First-principles data

a vacuum-separated HfO2 (001) slab containing 6 cation planes and constructed from the non-centrosymmetric orthorhombic structure (space group Pca2_1) (polar direction c, 1×2 lateral cell, positive face capped with 2 OH⁻ and negative face with 2 H⁺, 2 Sc atoms on the Hf sublattice and 1 vacant O site per 52 Å² cell, dopants confined to the outermost cation layer of the negative-polarity face) was studied in LDA on r2SCAN+rVV10 geometries (remark: not checked against measurements), where its solution energy (taking up bixbyite Sc2O3 and giving off monoclinic HfO2) equals -0.375 eV per Sc.